Task: estimate the DFT (r2SCAN) result for Ni₂Ru₂GeSi (space group P4mm) (lattice fixed to that of Pt₂Ni₂GeSi).
Answer: density of states within about 0.2 eV of the Fermi energy 0.470 states/eV per atom, spin polarization near the Fermi level -46.16 %, maximum local spin moment 1.196 μB, free-carrier plasma energy averaged over all directions 3.014 eV, Drude plasma frequency for light polarized in the basal plane 2.995 eV and unscreened plasma frequency along c 3.052 eV

Q: What does DFT (r2SCAN) give for KVI3 (space group P63/mmc) (remark: not the ground state; without LO-TO splitting)?
A: The highest phonon wavenumber at q = 0 (without LO–TO splitting) is 230 1/cm.

Q: What does optPBE-vdW give for KS (space group P63/mmc) (remark: without LO-TO splitting)?
A: The highest phonon wavenumber at q = 0 (without LO–TO splitting) is 419 1/cm.

Q: What does DFT (r2SCAN) give for RbNaZnS2 (space group C2/c) (+1.8% shear strain between [010] and [100])?
A: The minimum optical phonon frequency ω_min at the Γ point (imaginary modes negative) is 39.62 1/cm, the mean clamped-ion dielectric constant is 3.715 and the long-wavelength refractive index n∞ averaged over polarisation directions is 1.927.

Task: estimate the DFT-PBEsol result for strontium copper indium germanide (SrCuIn₂Ge) (space group I4mm).
Answer: density of states within about 0.2 eV of the Fermi energy 0.252 states/eV per atom, Hill-averaged shear modulus GH 34.35 GPa, polycrystalline Young's modulus (Hill) 86.50 GPa, elastic tensor component C11 92.28 GPa, elastic tensor component C12 43.52 GPa and elastic tensor component C13 38.46 GPa

Task: estimate the HISS result for LaIBr₂ (space group Cmc2₁) (-1% [100] uniaxial strain).
Answer: calculated bandgap energy 3.9 eV

Task: estimate the DFT (r2SCAN) result for Mg2AgZnHg2 (space group C2/m).
Answer: formation enthalpy 0.0 eV per atom

Q: What does SevenNet-0+D3(BJ) (machine-learned potential) give for Ga₃AlPAs₂Sb (space group P1)?
A: The longitudinal sound speed in the polycrystalline material is 4.543 km/s, the transverse wave speed cT in a polycrystalline solid is 2.274 km/s and the Debye characteristic temperature from elastic data is 265.9 K.

Q: What does HSEsol give for intermetallic TaPt₂Ag (space group I4/mmm)?
A: The density of states within about 0.2 eV of the Fermi energy is 0.261 states/eV per atom and the average Fermi velocity is 2.866 10⁵ m/s.

Task: estimate the rVV10 result for AgPtC₄N₄ (space group Cmcm) (remark: without LO-TO splitting).
Answer: highest phonon wavenumber at q = 0 (without LO–TO splitting) 2196 1/cm

Task: estimate the HLE17 result for gallium cobalt fluoride (GaCoF₆) (space group R3̄).
Answer: magnetic moment 0.5 μB per atom

Q: What does OFR2 give for intermetallic Ta₃Ru (space group Fm3̄m)?
A: The calculated bandgap energy is 0.0 eV.

Q: What does DFT (r2SCAN) give for Ca4Pt2FeNiN2 (space group I4/mmm) (+0.8% biaxial strain in the (001) plane)?
A: The density of states within about 0.2 eV of the Fermi energy is 0.250 states/eV per atom, the spin polarization near the Fermi level is 59.22 %, the maximum local spin moment is 2.212 μB, the total energy per atom referenced to zero strain is 1.158 meV per atom and the average in-plane stress (tensile positive) is 1.303 GPa.

Q: What does WC give for Au3Cu (space group Pm-3m)?
A: The density of states within about 0.4 eV of the Fermi energy is 0.285 states/eV per atom.

Task: estimate the DFT-PBEsol result for Hg₄S₂SeTe (space group P3m1).
Answer: elastic tensor component C44 11.66 GPa, Poisson's ratio νH in the Hill approximation 0.375, longitudinal sound speed in the polycrystalline material 2.977 km/s, transverse wave speed cT in a polycrystalline solid 1.333 km/s and Debye characteristic temperature from elastic data 146.8 K

Task: estimate the PET-OMAD-S (machine-learned potential) result for lutetium scandium tantalum oxide (LuScTa₂O₈) (space group P2).
Answer: Hill-averaged shear modulus GH 54.07 GPa, polycrystalline Young's modulus (Hill) 142.8 GPa, highest Γ-point phonon frequency of the simulation cell 786.3 1/cm, ScTaO₄–LuTaO₄ mixing energy (P2/c endmembers as reference) 12.16 meV per atom, Poisson's ratio νH in the Hill approximation 0.321 and longitudinal sound speed in the polycrystalline material 4.997 km/s

Task: estimate the hybrid DFT (HSE06) result for mercury magnesium zinc sulfide (Hg₂Mg₃ZnS₆) (space group Cm).
Answer: calculated bandgap energy 2.0 eV

Task: estimate the WC result for SrCu3Ag2 (space group Imm2).
Answer: mean atomic volume 17 Å^3/atom

Task: estimate the DFT (LDA) result for intermetallic Mg₅TiAl₂ (space group C222).
Answer: magnetic moment 0.0 μB per atom

Task: estimate the DFT (LDA) result for sodium iridium fluoride (NaIrF₆) (space group R3̄m).
Answer: magnetic moment 0.2 μB per atom

Task: estimate the r2SCAN+D3(BJ) result for Cu₂TeBr₆ (space group R3̄).
Answer: a 6.775 Å, c-axis length 19.01 Å, mass density 4.840 g/cm3, average nearest-neighbor distance ⟨dNN⟩ 2.385 Å and mean shortest distance from Br to any other atom 2.339 Å

Q: What does DFT (r2SCAN) give for lanthanum gallium oxide (La₃GaO) (space group Pm3̄m)?
A: The bulk resistivity at room temperature is 29 μΩ cm.

Task: estimate the HSE12s result for GaBP₂ (space group P3m1) ((0001)-plane biaxial strain: +1.5%).
Answer: calculated bandgap energy 0.9 eV

Q: What does r2SCAN+D3(BJ) give for ZrSeTe (space group P3̄m1)?
A: The minimum optical phonon frequency ω_min at the Γ point (imaginary modes negative) is 24.26 1/cm.